An O atom (neighbours Ga at 1.82 Å (which has 3 O), Zn at 1.96 Å (4 O), In at 2.19 Å (5 O); 1.95 Å from the defect) at an O vacancy (charge +1; the missing O was bonded to 3 Ga; nearest metals Ga at 1.9 Å, Ga at 1.9 Å, Ga at 2.2 Å, Ga at 2.9 Å and Zn at 3.4 Å) in amorphous InGaZnO4 (cooled at 3 K/ps) was studied in HSE06 on r²SCAN geometries (remark: a learned potential made the glass; this form is never the stable one in HSE06), where its Ns↑ − Ns↓ in the atom's PAW sphere equals 0.004 electrons and its spin-up minus spin-down p occupancy of the atom's PAW sphere equals 0.066 electrons.